Simulation summary

1. Pt2ZnSi2 (C2/m), (110) surface, 12.4 Å film: N12 (remark: doubtful: it includes the strain energy of another functional's geometry) surface energy 1.47 J/m2
2. ULa2O6(11-20) surface (P-3m1), thickness t = 7.8 Å: BLYP surface energy 0.72 J/m2
3. MnFe8Pd3 (Pmmm): PBEsol+DMFT computed VBM–CBM gap 0.00 eV
4. SrPdSb(11-20) surface (P-6m2), thickness t = 4.5 Å: TASK electronic density of states near the Fermi level (within about 0.2 eV) 0.993 states/eV per atom
5. HMgOF (Pmn2_1): SevenNet-0+D3(BJ) (machine-learned potential) E_form -2.50 eV atom⁻¹
6. lithium niobate-type zinc metagermanate: mBJ computed max. energy gap near EF 3.328 eV, computed HOMO-LUMO gap 3.328 eV
7. La3Rh2PtSn3 (P-62m): SevenNet-0 (machine-learned potential) K0 94 GPa
8. Ca2Pd2Bi(010) surface (C2/c), thickness t = 11.3 Å: MS-PBEl electronic density of states near the Fermi level (within about 0.2 eV) 0.423 states/eV per atom
9. Mg2Ag4SnGeSe8 (C2): hybrid DFT (HSE06) CBM effective mass 0.15 m₀
10. WAlO4 (C2/m), Pd_Al, 1 of 8 replaced: optB86b-vdW (remark: doubtful: it includes the strain energy of another functional's geometry) ΔE_sub 7.35 eV
11. HfIrRhSn (I-4m2), V_Ir[0], 32-atom host supercell: DFT (r2SCAN) mean outward NN displacement Δr around the defect -0.026 Å, maximum host-atom displacement Δr_max 0.140 Å
12. Pd3InSn2(110) surface (Cmcm), thickness t = 12.2 Å: DFT (r2SCAN) electron work function 4.36 eV